DFT results

[HSE] TlHfSe2F (space group P21/m, monoclinic): computed E_g^dir = 1.85 eV, computed band gap including spin-orbit coupling = 1.75 eV, computed smallest same-k valence-to-conduction gap with SOC = 1.77 eV
[HSE] Cu2CoTi3(PO4)6 (space group P1, triclinic): computed E_g^dir = 0.71 eV
[HSE] CrWN2 (space group Amm2, orthorhombic): computed E_g^dir = 0.06 eV
[HSE] CdZn4Te4Se (space group Imm2): computed E_g^dir = 2.03 eV, computed band gap including spin-orbit coupling = 1.77 eV, computed smallest same-k valence-to-conduction gap with SOC = 1.77 eV